First-principles data

Within r2SCAN+D3(BJ)-ATM, an indium substitutional on silicon in monoclinic CaMoSiO₅ (C2/c) (site fraction 1/4) is found to have a net spin magnetic moment per cell of 7 Bohr magnetons and a maximum atom-resolved spin moment of 1.153 Bohr magnetons.